According to finite-field PBEsol, those unreacted Si-H bonds that were held in place (5 per cell) around the step Si-H* + Hf(NEt2)4 → Si-Hf(NEt2)3* + HNEt2 on Si(100)-(2×1):H with one H bonded to each Si of every dimer (lateral cell size 1.2 nm²) (remark: not checked against measurements; the product may have lower forms; each bond is taken as a local mode) has a total integrated IR intensity of their stretching bands after the step (out-of-plane polarization) of 46 km/mol.
At the finite-field PBEsol level, those unreacted O-H bonds that were held in place (1 per cell) around the step O-SiMe3* + Al2Me6 → O-Al2Me5* + SiMe4 (earlier: SiMe3(NMe2) binds at O-H and loses NMe2 as HNMe2) on α-cristobalite SiO2(101) with 4.9 single silanols per nm² (1.6 nm² cell) (remark: not checked against measurements; the product may have lower forms; each bond is taken as a local mode) shows a total integrated IR intensity of their stretching bands after the step (out-of-plane polarization) of 11 km/mol.
According to finite-field PBEsol, those unreacted O-H bonds that were held in place (3 per cell) around the step O-H* + MoF6 → O-MoF5* + HF on hydroxylated monoclinic HfO2(-111), with 2.3 terminal OH and 2.3 bridging OH per nm² (1.3 nm² cell) (remark: not checked against measurements; other bonds also changed, which the equation doesn't show; the product may have lower forms; each bond is taken as a local mode) has a total integrated IR intensity of their stretching bands after the step (out-of-plane polarization) of 58 km/mol.